Formula; Symmetry; Case; Method; Result
FeRu2LaO6; R3; -; r2SCAN; "a-axis length 5.413 Å; unit-cell edge length c 13.77 Å; mass density 7.030 g/cc; mean nearest-neighbor separation 2.051 Å; min. Fe–1NN distance 2.049 Å; longest center-to-vertex distance in the Fe coordination polyhedron 2.146 Å"
NbTa5S8; Pm; -; r2SCAN; "a-axis length 9.649 Å; cell length b 3.341 Å; unit-cell edge length c 9.660 Å; mass density 7.718 g/cc; mean nearest-neighbor separation 2.477 Å; angle β between the conventional lattice vectors a and c 120.0 deg"
AgNi3Al4; P-4m2; +0.8% uniaxial strain along [001]; r2SCAN; "a-axis length 3.685 Å; unit-cell edge length c 7.813 Å; mass density 6.134 g/cc; mean nearest-neighbor separation 2.518 Å; min. Ni–1NN distance 2.501 Å; longest center-to-vertex distance in the Ni coordination polyhedron 2.881 Å"
Al7Ti3; C2/m; -2.4% biaxial strain in the (001) plane; r2SCAN; "a-axis length 14.13 Å; cell length b 3.801 Å; unit-cell edge length c 5.699 Å; mass density 3.652 g/cc; mean nearest-neighbor separation 2.683 Å; min. Ti–1NN distance 2.670 Å"